| Crystal | Case | Functional | Remark | Binding energy of occupied level 37 counted down from the HOMO, degenerate levels counted once [eV] | Binding energy of occupied level 38 counted down from the HOMO, degenerate levels counted once [eV] | Binding energy of occupied level 39 counted down from the HOMO, degenerate levels counted once [eV] | Binding energy of occupied level 40 counted down from the HOMO, degenerate levels counted once [eV] | Binding energy of occupied level 41 counted down from the HOMO, degenerate levels counted once [eV] | Binding energy of occupied level 42 counted down from the HOMO, degenerate levels counted once [eV] |
|---|---|---|---|---|---|---|---|---|---|
| gaseous Ni(OH)(acac) | name: (acetylacetonato)(hydroxo)nickel | G0W0@ωB97X-D3(BJ)//ωB97X-D3(BJ) | not checked against measurements | 19.6 | 22.9 | 24.2 | 25.0 | 29.2 | 31.8 |